Q: What does G0W0+BSE give for AlGaNb2O8 (Cm) (-0.5% uniaxial strain along [001])?
A: The binding energy of the lowest direct exciton is 1.070 eV, the energy of the lowest bright exciton is 5.003 eV and the refractive index at 589 nm with excitons is 2.071.